Calculations on magnesium zinc oxide (MgZn₂O₃) (space group I4̄m2, tetragonal) (+2% biaxial strain in the (100) plane) with PET-MAD-S 1.6 (machine-learned potential) yield an E_strain of 6.681 meV atom⁻¹ and an average in-plane stress (tensile positive) of 4.586 GPa. Calculations on hcp yttrium (+1.5% biaxial strain in the (11-20) plane, other dimensions held) with MACE-MPA-0 (machine-learned potential) yield an E_strain of 4.669 meV atom⁻¹ and an average in-plane stress (tensile positive) of 1.476 GPa.